First-principles data

Crystal & Space group & Method & Smallest direct bandgap in single-shot GW (G₀W₀) with spin–orbit effects [eV] & Computed energy of the minimum direct gap above E$_g$ in G₀W₀ with SO coupling [eV] \\
\hline
Cd$_5$Ga$_2$Se$_8$ & I$\bar{4}$m2, #119 & G0W0 from r²SCAN (with r²SCAN's spin-orbit coupling added) & 1.94 & 0.00 \\